1. rock-salt indium monophosphide [Fm3̄m, #225], (001)-oriented surface, film 5.5 angstroms in thickness: DFT (PBE) E_surf 0.36 J m⁻²; vs measured: InP (F-43m): surface energy = 0.86 J/m² (single crystal, (110) face, indentation bend fracture)
2. Cd₃Zn₂S₅ [Cm, #8], (010)-oriented surface, film 7.9 angstroms in thickness: PET-OMat-S (machine-learned potential) E_surf 0.34 J m⁻²
3. CaF2-type nickel disilicide, (111)-oriented surface, film 15.6 angstroms in thickness: DFT (PBEsol) E_surf 1.23 J m⁻²
4. ZrTaC2 [R-3m], (11-20) surface, 4.8 Å film: DFT (PBEsol) E_surf 3.73 J m⁻²